r2SCAN meta-GGA predicts that In3Au2PtScY2 (Amm2) has a second-order elastic constant C44 of 51.2 GPa, a second-order elastic constant C55 of 58.9 GPa and a second-order elastic constant C66 of 67.3 GPa.
r2SCAN meta-GGA predicts that CaTe3O8 (C2/c) has a second-order elastic constant C44 of 47.3 GPa, a second-order elastic constant C55 of 52.6 GPa, a second-order elastic constant C66 of 42.2 GPa, a second-order elastic constant C15 of -20.2 GPa, a second-order elastic constant C25 of 0.6 GPa and a second-order elastic constant C35 of 33.5 GPa.
r2SCAN meta-GGA gives Pd3CoGe4 (Pm) a second-order elastic constant C46 of -8.0 GPa.
r2SCAN meta-GGA gives La2Ni4ZnSi3 (P-4m2) a second-order elastic constant C11 of 213 GPa, a second-order elastic constant C12 of 53.7 GPa, a second-order elastic constant C13 of 106 GPa, a second-order elastic constant C33 of 169 GPa, a second-order elastic constant C44 of 61.9 GPa and a second-order elastic constant C66 of 20.7 GPa.
r2SCAN+rVV10 predicts that Sr8P5Se (I-4) has a second-order elastic constant C16 of -0.4 GPa.
r2SCAN meta-GGA predicts that Y2AuSi3 (Fmmm) has a second-order elastic constant C11 of 237 GPa, a second-order elastic constant C12 of 52.8 GPa, a second-order elastic constant C13 of 95.3 GPa, a second-order elastic constant C22 of 144 GPa, a second-order elastic constant C23 of 55.2 GPa and a second-order elastic constant C33 of 238 GPa.
r2SCAN+U gives NH4VP2O7 (P21/c) a second-order elastic constant C46 of 0.2 GPa.
r2SCAN+rVV10 gives C18H26N4O12Zn (P-1) a second-order elastic constant C24 of 0.7 GPa, a second-order elastic constant C25 of -2.5 GPa, a second-order elastic constant C26 of -7.3 GPa, a second-order elastic constant C34 of 0.0 GPa, a second-order elastic constant C35 of -7.4 GPa and a second-order elastic constant C36 of 1.0 GPa.